Calculated properties

HSE12s run on Pt₂SrSi (112̄0) surface (space group P6₂22, #180), 4.1 Å thick finished: mean density of states in a window of roughly ±0.2 eV centred on E_F = 0.291 states/eV per atom